* SiF2 adsorbed on Si(111), with one H on each top Si atom, coverage 0.87 per nm², intact: r²SCAN+rVV10 shortest adsorbate–surface Si–H distance 2.01 Å, largest Si-F bond length change upon adsorption 0.015 Å